DFT results

Compound & Symmetry & Method & Result \\
\hline
ZnCu2Mg2 & #15 & r2SCAN meta-GGA & 46 component of the elastic stiffness tensor in Voigt notation -3.0 GPa \\
Sn3CoTe & #4 & r²SCAN+rVV10 & 11 component of the elastic stiffness tensor in Voigt notation 133 GPa; 12 component of the elastic stiffness tensor in Voigt notation 36.2 GPa; 13 component of the elastic stiffness tensor in Voigt notation 44.6 GPa; 22 component of the elastic stiffness tensor in Voigt notation 88.7 GPa; 23 component of the elastic stiffness tensor in Voigt notation 52.7 GPa; 33 component of the elastic stiffness tensor in Voigt notation 97.0 GPa \\
Zn4ZrLa3 & #123 & r2SCAN meta-GGA & 11 component of the elastic stiffness tensor in Voigt notation 66.8 GPa; 12 component of the elastic stiffness tensor in Voigt notation 45.9 GPa; 13 component of the elastic stiffness tensor in Voigt notation 54.5 GPa; 33 component of the elastic stiffness tensor in Voigt notation 79.3 GPa; 44 component of the elastic stiffness tensor in Voigt notation 35.2 GPa; 66 component of the elastic stiffness tensor in Voigt notation 42.1 GPa \\
ZnAu2AgMg & #11 & r2SCAN meta-GGA & 46 component of the elastic stiffness tensor in Voigt notation 4.5 GPa \\
inverse spinel magnesium gallate & #74 & r2SCAN meta-GGA & 44 component of the elastic stiffness tensor in Voigt notation 135 GPa; 55 component of the elastic stiffness tensor in Voigt notation 126 GPa; 66 component of the elastic stiffness tensor in Voigt notation 69.4 GPa \\
La2O2Se & P-3m1 & r2SCAN meta-GGA & 11 component of the elastic stiffness tensor in Voigt notation 155 GPa; 12 component of the elastic stiffness tensor in Voigt notation 68.2 GPa; 13 component of the elastic stiffness tensor in Voigt notation 66.4 GPa; 33 component of the elastic stiffness tensor in Voigt notation 166 GPa; 44 component of the elastic stiffness tensor in Voigt notation 60.6 GPa; 14 component of the elastic stiffness tensor in Voigt notation -5.2 GPa \\
In2ZnSr5 & #55 & r2SCAN meta-GGA & 11 component of the elastic stiffness tensor in Voigt notation 39.6 GPa; 12 component of the elastic stiffness tensor in Voigt notation 11.1 GPa; 13 component of the elastic stiffness tensor in Voigt notation 11.4 GPa; 22 component of the elastic stiffness tensor in Voigt notation 42.5 GPa; 23 component of the elastic stiffness tensor in Voigt notation 14.9 GPa; 33 component of the elastic stiffness tensor in Voigt notation 51.4 GPa \\
ErBO3 & C2/c & r2SCAN meta-GGA & 44 component of the elastic stiffness tensor in Voigt notation 135 GPa; 55 component of the elastic stiffness tensor in Voigt notation 138 GPa; 66 component of the elastic stiffness tensor in Voigt notation 102 GPa; 15 component of the elastic stiffness tensor in Voigt notation 0.0 GPa; 25 component of the elastic stiffness tensor in Voigt notation -4.1 GPa; 35 component of the elastic stiffness tensor in Voigt notation 8.6 GPa \\